Computed values

- vacuum-separated HfO₂ (1̄11) slab containing 6 cation layers and constructed from the monoclinic structure (space group P21/c), bare, doped with 1 N for O and 1 F for O per 44 Å² cell, dopants in the outermost cation layer: one-shot HSE06 on r2SCAN+rVV10 orbitals and geometries (remark: not checked against measurements) solution energy (taking up HF and NH3 and giving off H2O) 0.850 eV per N